Calculations on D022 MoNi₃(100) surface (I4/mmm) (film 5.3 angstroms in thickness) with r2SCAN meta-GGA yield a WF of 4.7 eV.
With HSE06 hybrid DFT, we obtain for the (110) surface of HfTiAg2 (P4mm) (9.4 Å film) a WF of 4.4 eV.